Simulation summary

r2SCAN+rVV10 gives IrLa₄PTe₂ (P2/m, #10) a closest La–Ir contact distance of 2.82 Å, a closest La–P contact distance of 2.96 Å and a closest La–Te contact distance of 3.25 Å.